DFT results

r²SCAN predicts that a Zn atom (bonded to 4 O; 3.36 Å from the defect) at an O vacancy holding one H (charge +1; as H on metal; the missing O was bonded to 1 In and 3 Zn; nearest metals Zn at 1.9 Å, In at 1.9 Å, Zn at 2.0 Å, Zn at 3.1 Å and Zn at 3.2 Å) in low-density a-InGaZnO4 model with ρ = 4.75 g·cm⁻³ (remark: not checked against measurements; a learned potential made the glass; without the cell's charged background, about 0.2 eV higher per unit of positive charge; with the core hole its sign may differ) has an initial-state Zn 1s binding-energy shift (relative to its element's mean in the defect-free film) of -0.30 eV and an initial-state Zn 1s binding-energy shift (relative to the same atom without the defect) of -0.10 eV.